Simulation summary

- breakdown of Hf(HF)NF2 already adsorbed on Hf/N-terminated HfN(100) into HfNF2* and HF*: RPBE//rev-vdW-DF2 (remark: a reactant or product has no intact minimum) activation barrier from the adsorbed reactant 0.43 eV
- rhodium monosilicide in Pnma, Na interstitial: optB86b-vdW on r2SCAN geometries (remark: not checked against measurements; it pushes an atom of Si off its site) solution energy (against bulk Na) 4.35 eV
- gallium(III) nitride, defect pair of a Fe dopant on a Ga site and interstitial N, charge -1, spin 3/2, about Cs symmetry, nucleus: Ga with 4 N at 1.89 to 1.96 Å, 3.19 Å from the atom with the most spin, mean of 2 alike: HSE06 quadrupole coupling eQVzz/h of ⁶⁹Ga -14.6 MHz, field-gradient asymmetry η 0.10, net spin on the atom (in its Voronoi cell) 0.005 electrons, net s spin on the atom (in its PAW sphere) 0.001 electrons, net p spin on the atom (in its PAW sphere) 0.001 electrons, net d spin on the atom (in its PAW sphere) 0.002 electrons
- hafnium zirconate in Pc, defect pair of an Al dopant on a Hf site and a La dopant on a Zr site, polar orthorhombic phase, Hf and Zr in alternate (001) planes, charge -2, atom: Al with 5 O at 1.82 to 2.01 Å, part of the defect: r2SCAN ΔSCF (remark: such values missed their lab check, which had only other elements) core-level Al 2p binding-energy shift (relative to Al on Hf's site at charge -1) -0.25 eV, initial-state part of the Al 2p shift (relative to Al on Hf's site at charge -1) -0.27 eV, final-state (screening) part of the Al 2p shift (relative to Al on Hf's site at charge -1) 0.02 eV